DFT results

Calculations on Mn substituting for Te (4-fold site) in Ga2Te5 (I4/m) (1 in 20) with GGA-PBEsol yield a substitution energy of 0.90 eV.

Calculations on Nb3VMo2Si4 (Amm2, #38) with GGA-PBEsol yield a formation enthalpy of -0.57 eV per atom.

With BEEF-vdW, we obtain for the (110) surface of Sc5CoAg4 (P4/mmm) (9.2 Å film) a mean density of states in a window of roughly ±0.2 eV centred on E_F of 1.017 states/eV per atom, a spin polarization around the Fermi energy of 0.09 % and a highest spin moment of any atom of 0.552 μB.

Calculations on ZrAl2Si (I4/mmm) with r²SCAN yield an a of 3.840 Å, a c-axis length of 9.029 Å, a ρ of 4.323 g/cm³, a nearest-neighbor distance averaged over all atoms of 2.715 Å and a shortest interatomic distance d_min of 2.715 Å.

With LDA, we obtain for a ScAgTe2(11-20) slab (R3m, #160) (6.3 Å film) (remark: doubtful: it includes the strain energy of another functional's geometry) a γ_surf of 0.53 J/m^2.

With r²SCAN, we obtain for a NbRhCuIn(110) slab (F-43m, #216) (4.4 Å film) a γ_surf of 1.64 J/m^2.

Calculations on V2Ni13 (P-1, #2) with HSE yield a calculated band-gap energy of 0.00 eV.

With LDA, we obtain for a La3Ni7Cu2(100) slab (C2/m, #12) (12.3 Å film) (remark: doubtful: it includes the strain energy of another functional's geometry) a γ_surf of 1.65 J/m^2.

Calculations on a LaPdCd(10-10) slab (P-62m, #189) (13.2 Å film) with GGA-PBEsol yield an electron work function of 2.98 eV.

With SG4, we obtain for a NiBi4(100) slab (P4/nbm, #125) (13.0 Å film) an electron work function of 3.71 eV.

With GGA-PBEsol, we obtain for TiIrCoSi (F-43m) (remark: not the ground state) a B_0 of 238 GPa.

Calculations on ordered Sn0.75Ge0.25SSe (Pm, #6) with PET-OMat-S+D3(BJ) (machine-learned potential) yield a B_0 of 34 GPa.

Calculations on Fe at the Cu position in CuSbTe (Pnma, #62) (1 in 8) with r²SCAN (remark: doubtful: the moment doesn't fit the electron count, so bands are partly filled on this k-mesh) yield a net μ_spin per cell of 2.787 μB and a highest spin moment of any atom of 2.840 μB.

With LDA, we obtain for a neutral Al vacancy defect (site 3 of 3) in ScAl2N3 (P-6m2, #187) (48-atom cell) (remark: doubtful: the moment doesn't fit the electron count, so bands are partly filled on this k-mesh) a calculated largest energy gap near the Fermi level of 2.321 eV and a calculated ε(lowest unoccupied) − ε(highest occupied) of 0.000 eV.

With r²SCAN, we obtain for a neutral Ge antisite on the Ir site (site 2 of 3) in ordered YIr2Ge0.5Si1.5 (P-4m2, #115) (30-atom cell) a mean radial shift ⟨Δr⟩ of the defect's first neighbours (negative if inward) of 0.077 Å and a max. displacement of host atoms of 0.078 Å.

Calculations on Sc at the Ta position (12-fold site) in Ta3B2 (P4/mbm, #127) (1 in 18) with BLYP yield a mean density of states in a window of roughly ±0.4 eV centred on E_F of 0.355 states/eV per atom.

With TM, we obtain for Cs2SnCl2At2 (I4/mmm) a calculated band-gap energy of 1.58 eV.

With PBEsol+DMFT, we obtain for Mg at the Nb position in AlB2-type NbB2 (P6/mmm, #191) (1 in 8) a long-time d-shell moment in the paramagnet (maximum over sites) of 0.089 μB and a largest unscreened (instantaneous) d-shell local moment of 1.679 μB.

With HSE, we obtain for In2AlPSb2 (I-4m2, #119) a calculated E_g^dir of 0.892 eV.

With PET-OMAD-S+D3(BJ) (machine-learned potential), we obtain for CaZnAsCl (R-3m, #166) a formation enthalpy of -1.35 eV per atom.

With GGA-PBEsol, we obtain for a MnSi2(001) slab (I4/mmm, #139) (7.3 Å film) a mean density of states in a window of roughly ±0.2 eV centred on E_F of 0.899 states/eV per atom and a highest spin moment of any atom of 0.034 μB.

Calculations on Y at the Ca position in CaCrF5 (C2/c, #15) (1 in 4) with r²SCAN yield a calculated largest energy gap near the Fermi level of 1.819 eV and a calculated ε(lowest unoccupied) − ε(highest occupied) of 0.038 eV.

With MS0, we obtain for the (100) surface of Ag2GeTe3 (Imm2) (8.9 Å film) an ionization potential (IP) of 4.99 eV.

Calculations on a Mg2PtSn(0001) slab (P63/mmc, #194) (16.9 Å film) with HSE (remark: doubtful: it includes the strain energy of another functional's geometry) yield a γ_surf of 0.97 J/m^2.